DFT results

the (102) Y2RuZn surface (space group P4/mmm, No. 123) (Y-terminated, with RuZn beneath) was studied in r²SCAN, where its mean of the two principal surface stresses (tension positive) equals 1.4 N/m.